arsenopyrite (iron arsenide sulfide), (010)-oriented surface, 5.6 Å slab by SevenNet-l3i5 (machine-learned potential) → surface energy 1.0 J/m2
orthorhombic MgSiN2 in Pna21 by MACE-MPA-0 (machine-learned potential) → formation energy -1.2 eV/atom
MgZnO2 in P3m1 by HSE06@PBE → calculated band gap 3.6 eV; vs experiment: Mg0.5Zn0.5O (alloy): band gap 4.5 eV (film, metastable solid solution)
orthorhombic WMoO$_{5}$ in Amm2, (010)-oriented surface, 7.5 Å slab by vdW-DF2 → work function 4.5 eV
cubic ordered AlSb$_{0.25}$As$_{0.75}$ in P$\bar{4}$3m by PET-OMAD-S (machine-learned potential) → shear modulus (Hill average) 34.12 GPa, Young's modulus (Hill average) 86.52 GPa, highest zone-centre vibration of the computed cell 375.8 cm⁻¹, energy of mixing from AlSb and AlAs in the F-43m structure 21.96 meV/atom
trigonal ZrWN$_{2}$ in P3, neutral W vacancy (site 3 of 3), supercell size: 36 atoms by LAK → calculated gap between filled and empty levels 0.000 eV
trigonal Ti$_{3}$O in P$\bar{3}$1c, neutral B interstitial defect, supercell size: 48 atoms by DFT (r2SCAN) → largest shift of a host atom 0.024 Å
W3Ag in Cmmm, (010) surface, 4.4 Å film by EAM (force field) → surface energy 2.0 J/m2
rhombohedral BaHfO$_{2}$ in R3m by DFT (PBE) (remark: doubtful) → density of states within about 0.2 eV of the Fermi level 0.235 states/eV per atom
body-centered cubic elemental rubidium, K on a lattice site, on 1 of 32 sublattice sites by rev-vdW-DF2 → density of states within about 0.4 eV of the Fermi level 0.915 states/eV per atom
hexagonal Fe$_{2}$Se$_{3}$O$_{9}$ in P6$_{3}$/m by DFT (r2SCAN) (remark: not the ground state) → largest spin moment on one atom 4.116 μB
orthorhombic lithium aluminum tetrabromide in Cmmm, (100)-oriented surface, 16.8 Å slab by HSE06@PBE → calculated band gap 2.0 eV
Fe2CoNiB2 in Fmm2, (110) surface, 7.1 Å film by PET-OMat-S (machine-learned potential) → surface energy 2.4 J/m2
hexagonal diamond elemental silicon in P6$_{3}$/mmc, (10$\bar{1}$0)-oriented surface, H-capped slab of thickness 16.6 Å by DFT (PBE) → ionization energy 4.4 eV
tetragonal zirconium(IV) oxide in P4$_{2}$/nmc, vanadium atom occupying a Zr lattice site, on 1 of 8 sublattice sites by r2SCAN+rVV10 → net spin moment of the cell 1 μB, largest spin moment on one atom 0.971 μB
CsCl-type caesium hydride, (110)-oriented surface, 8.2 Å slab by DFT (PBE) → electron affinity 0.8 eV
Al2Ga4Se3S3 in Cm by r2SCAN+D3(BJ) → volume 23 Å³/atom
trigonal Hg$_{2}$Mg$_{4}$Se$_{3}$Te$_{3}$ in P3m1, neutral Te-on-Se antisite defect (site 1 of 3), pure-element reservoirs, 48-atom supercell by DFT (PBEsol) → formation energy 0.3 eV
TaSi2 in Fddd by DFT (PBE) → density of states within about 0.2 eV of the Fermi level 0.284 states/eV per atom
rhombohedral ordered Zr$_{0.5}$Ti$_{0.5}$N in R$\bar{3}$m, neutral Ti vacancy, supercell size: 28 atoms by DFT (r2SCAN) → mean outward shift of the defect site's first shell of neighbours 0.119 Å, largest shift of a host atom 0.127 Å
tetragonal copper monoxide in P4$_{2}$/mmc, (101)-oriented surface, 5.1 Å slab by PET-OMat-S (machine-learned potential) → surface energy 0.5 J/m2
trigonal In$_{3}$AsSb$_{2}$ in P3m1, (11$\bar{2}$0)-oriented surface, 9.0 Å slab by SevenNet-l3i5 (machine-learned potential) → surface energy 0.3 J/m2
CrB-type SrSi in Cmcm, (001) surface, 10.1 Å film by DFT (PBEsol) → work function 3.0 eV
monoclinic palladium diarsenide in C2/c, (001)-oriented surface, 5.3 Å slab by DFT (PBE) (remark: doubtful: it includes the strain energy of another functional's geometry) → surface energy 0.9 J/m2